DFT results

## Pd15AuIn4 [P4/mmm, #123]
r2SCAN-L results
electronic density of states near the Fermi level (within about 0.4 eV): 0.799 states/eV per atom

## RhPdNiAl [F-43m]
TASK results
electronic density of states near the Fermi level (within about 0.4 eV): 0.861 states/eV per atom
degree of spin polarisation around EF: -73.02 %
largest single-site spin moment (m_max): 0.827 μ_B

## Nb6RuAu [Pm-3, #200], Ag-on-Au substitution, 1 in 4
GGA-PBEsol results
electronic density of states near the Fermi level (within about 0.4 eV): 0.816 states/eV per atom

## YRh4NiGa2 [P4/mmm, #123], neutral missing Ga atom (8-fold site), 32-atom cell
r²SCAN results
electronic density of states near the Fermi level (within about 0.4 eV): 0.502 states/eV per atom
degree of spin polarisation around EF: -34.47 %
total spin magnetic moment of the cell: 8.352 μ_B
largest single-site spin moment (m_max): 1.075 μ_B

## Mo2GaC MAX phase, Se-on-C substitution, 1 in 8
HSE results
electronic density of states near the Fermi level (within about 0.4 eV): 0.371 states/eV per atom

## AgInSe2 (silver indium selenide) [R-3m, #166]
r²SCAN results
electronic density of states near the Fermi level (within about 0.4 eV): 0.303 states/eV per atom

## RhCo3Ni2Al6 [Fmmm, #69], Ag-on-Ni substitution, 1 in 4
r²SCAN results
electronic density of states near the Fermi level (within about 0.4 eV): 0.284 states/eV per atom
degree of spin polarisation around EF: 20.95 %
total spin magnetic moment of the cell: 6.46 μ_B
largest single-site spin moment (m_max): 1.211 μ_B

## Ir2Al3 [P-3m1, #164]
r²SCAN results
electronic density of states near the Fermi level (within about 0.4 eV): 0.463 states/eV per atom

## Ir3InB [Pm-3m, #221], neutral missing In atom, 40-atom cell
r2SCAN+rVV10 results
electronic density of states near the Fermi level (within about 0.4 eV): 0.405 states/eV per atom

## Ba4Mg3Zn [P4/mmm, #123], neutral missing Zn atom, 32-atom cell
r²SCAN results
electronic density of states near the Fermi level (within about 0.4 eV): 0.941 states/eV per atom

## CaPt4Ge2 [P42/mnm], neutral H interstitial, 28-atom cell
r²SCAN results
electronic density of states near the Fermi level (within about 0.4 eV): 0.384 states/eV per atom

## ZrTiFe2 [P4/mmm, #123], Mg-on-Ti substitution, 1 in 8
r²SCAN results
electronic density of states near the Fermi level (within about 0.4 eV): 0.301 states/eV per atom

## V12AuGa3 [Pmmm, #47], neutral missing vanadium atom (site 3 of 5), 32-atom cell
HSE results
electronic density of states near the Fermi level (within about 0.4 eV): 0.848 states/eV per atom

## SnGe4 [C2/m, #12], Sb-on-Sn substitution, 1 in 6
r2SCAN-L results
electronic density of states near the Fermi level (within about 0.4 eV): 0.205 states/eV per atom

## PtTa2S4Se2, Cl-on-Se substitution in a sheet, 1 in 10
GAM results
electronic density of states near the Fermi level (within about 0.4 eV): 0.145 states/eV per atom

## Ba2Pt3Zn6 [P31m], neutral Zn vacancy (8-fold site), 33-atom cell
HSE results
electronic density of states near the Fermi level (within about 0.4 eV): 0.314 states/eV per atom